amorphous InGaZnO₄ generated with a cooling rate of 270 K/ps, O atom (of a hydroxyl; neighbours Zn at 2.09 Å (which has 4 O), In at 2.28 Å (6 O), In at 2.52 Å (6 O); H at 0.977 Å; 0.98 Å from the defect) at interstitial H (charge +1; as a hydroxyl; nearest metals Zn at 2.4 Å, Zn at 2.6 Å, In at 2.7 Å, Ga at 3.0 Å and In at 3.0 Å) by LAK on r2SCAN geometries (remark: such values missed their lab check; a learned potential made the glass; includes a lasting rearrangement of the glass; the sign means little, as η is near 1) => quadrupole coupling C_Q of ¹⁷O -5.20 MHz, field-gradient asymmetry η 0.80